Calculated properties

1. ZrTiV2Mo4N8 (C2/m): HSE06 E_f -0.82 eV per atom
2. WSe3O12 (C2): RPA@r2SCAN E_f -0.63 eV per atom
3. Cu4Rh2Al9 (R3): r²SCAN E_f -0.52 eV per atom
4. Ir2BiAsS2 (P21): GGA-PBEsol E_f -0.42 eV per atom
5. SnPt2O6 (C2/m): rVV10 E_f -0.95 eV per atom
6. CsKH2Br4 (I422): r²SCAN E_f -1.25 eV per atom
7. Mg3IrAu2 (P4/mmm): GGA-PBEsol E_f -0.48 eV per atom
8. Ti3Fe5RuSi3 (Imm2): SevenNet-l3i5 (machine-learned potential) E_f -0.72 eV per atom